Computed values

compound & space group & case & method & result \\
\hline
CrInS4Zn (110) & Imma & terminated by a half layer of Zn over S & r²SCAN & occupied surface-state level above the bulk VBM 0.12 eV; tensile surface stress τ averaged over in-plane directions 0.6 N/m \\
Al4O8Si & C2/m & Co incorporated on the Al sublattice, site 4i at 0.24 0 0.64 & r2SCAN with HSE06 band edges & donor level (+/0) above E_v 1.08 eV; donor level (+/0) below E_c 5.55 eV; acceptor level (0/-) above E_v 3.42 eV; acceptor level (0/-) below E_c 3.21 eV; double acceptor level (-/2-) above E_v 6.50 eV; double acceptor level (-/2-) below E_c 0.13 eV \\